## Na2SeO4 (Fddd)
HSE results
calculated bandgap energy: 5.67 eV

## hexagonal In2(CN2)3 (P63/mcm)
HSE results
calculated bandgap energy: 1.75 eV

## orthorhombic sodium silver aluminum fluoride NaAgAl2F8 (Amm2)
an optimally tuned hybrid (PBE-based) results
tuned short-range exact-exchange admixture: 48.6 %
spread Ω of the Wannier function used in the optimal tuning: 1.72 Å²

## tetragonal CsBa2Ac8Al7Ti2Ta2O34 (P4/mmm)
r²SCAN results
net magnetization: 0.00 Bohr magnetons per atom

## NbTeSeBr2 (P-1), interstitial H
r2SCAN+rVV10, against HSE06's band edges results
EC − ED: 1.21 eV
acceptor energy level EA measured from the top of the valence band: 0.71 eV
distance of the deepest charge transition level from the closer band edge: 0.71 eV
defect formation energy of the +1 hydrogen interstitial at the valence band edge with respect to gaseous H2: 1.33 eV

## cubic scandium iridium telluride ScIrTe (F-43m)
HSE results
calculated bandgap energy: 0.12 eV

## orthorhombic Sr3ONF (Imm2)
r²SCAN results
bulk modulus K: 72 GPa

## hexagonal Sr4MgSiTe2Se (P63/mmc)
G0W0 with spin-orbit coupling results
calculated bandgap energy: 1.41 eV

## rhombohedral COS(13-41) (R3m)
r2SCAN+rVV10 results
surface energy σ: 0.11 J/m^2

## tetragonal TaGeAs (P4/nmm)
LDA results
net magnetization: 0.00 Bohr magnetons per atom

## Na5Al32Ge4 (P4mm)
r2SCAN+rVV10 results
shear modulus G: 29 GPa
Young's modulus: 73 GPa

## tetragonal GeSi2O6 (P42/mnm)
r2SCAN+rVV10 results
CB to CB+1 separation ΔE at the CBM k-point: 0.99 eV
minimum energy spacing between the highest and second-highest valence bands near the band edge: 0.58 eV
minimum eigenvalue of the hole effective-mass tensor: 1.16 m0
effective hole mass mh* along the direction of largest mass: 1.81 m0
magnitude of the exchange splitting of the valence band edge: 0.00 eV
VB1–VB2 splitting at the VBM: 0.87 eV

## triclinic Mg16Ge10Si6AsN31 (P1)
r²SCAN results
bulk modulus K: 164 GPa

## tetragonal strontium magnesium silicide SrMg2Si2 (I4/mmm), elements: metals
r²SCAN results
minimum site-exchange energy of two unlike atoms: 1.95 eV

## orthorhombic Y-Co-Ru-Ga compound Y2CoRuGa2(011) (Pmc21)
r²SCAN results
remark: on the first side of (011), with the saddle 0.58 eV below the gas
dissociative adsorption barrier of gas-phase N2 (r2SCAN): 0.00 eV

## orthorhombic Li2Si4O9(010) (Ccc2)
HSE06, as a correction to r2SCAN+rVV10 results
IP_HSE06: 7.84 eV
HSE06 electron affinity: 0.51 eV

## tetragonal strontium nitride SrN2 (I4/mmm)
r2SCAN+rVV10 results
γ (most stable face and termination): 0.59 J/m^2

## cubic manganese cobalt nitride Mn3CoN (Pm-3m)
r²SCAN results
shear modulus G: 99 GPa
Young's modulus: 240 GPa

## AsTe3 (P-3)
r2SCAN+rVV10 results
enthalpy of formation: 0.12 eV per atom

## wurtzite-stannite Cu2ZnSiS4(010), slab: large
the study of adsorption in HSE06+D4 (starting from r2SCAN's structures) results
CO adsorption energy (HSE06+D4): -0.71 eV

## tetragonal palladium selenide Pd33Se4 (P4/mmm)
r2SCAN+rVV10 results
mass per unit volume: 11.20 g/cm^3
formation energy ΔEcp relative to the most competing phases: 38 meV per atom
cohesive energy: 4.32 eV per atom
electronic density of states at the Fermi level N(EF): 1.00 per eV per atom

## NaCa14Ru(O2)16 (Imm2)
r²SCAN results
enthalpy of formation: -1.88 eV per atom

## monoclinic Ru3SeS5 (P21)
r²SCAN results
cell volume per atom: 15.4 A^3/atom

## trigonal hafnium titanium oxide HfTi2O6 (P-31m)
HSE results
calculated direct gap Eg^dir: 4.53 eV
calculated band gap with SOC: 4.25 eV